r2SCAN predicts that amorphous B53Si29La18 oxynitride with 24% N (remark: a learned potential made the glass) has a static dielectric constant of 9.22.
r2SCAN gives amorphous Hf65La35 oxynitride with 50% N (remark: a learned potential made the glass) a static dielectric constant of 25.2.